{"formula": "Co2Pt2Ni3Al7", "sg": "P4/mmm, no. 123", "case": "with the lattice vectors of Ir2Pt2Ni3Al7", "xc": "HISS", "DOS near EF (about ±0.4 eV) [states/eV per atom]": 0.252}
{"formula": "Zn3Hg3Se5Te", "sg": "C2/m, no. 12", "xc": "DFT-LDA", "DOS near EF (about ±0.4 eV) [states/eV per atom]": 0.277}